Simulation summary

According to HSE06, Ti at the Si position adjacent to As at the Si position in 4H-CSi (4H polytype, charge 0, spin 1/2, on the hexagonal site of Si and the quasi-cubic site of Si, about Cs symmetry, nucleus: Si with 4 C at 1.83 to 1.90 Å, 3.11 Å from the atom with the most spin, mean of 2 alike) (remark: rough, as it's sensitive to the k-mesh; the isotropic part lacks core polarization) has an isotropic ²⁹Si hyperfine coupling a of -21.4 MHz and an axial ²⁹Si hyperfine coupling b (A∥ = a + 2b) of -1.18 MHz. According to RPBE//rev-vdW-DF2, the reaction CHCHC* → CHC* + CH* on Ni-terminated δ-Ni2Si(100) (axes b < a < c) precovered with 15.3 Si per nm² (slab area 1.05 × 10⁻¹⁴ cm² per cell) (remark: the surface itself rearranges) has an activation barrier from the adsorbed reactant of 2.07 eV, a reverse activation barrier from the separately adsorbed products of 2.16 eV and an energy of the transition state less that on the clean surface, both relative to the gas of -0.03 eV.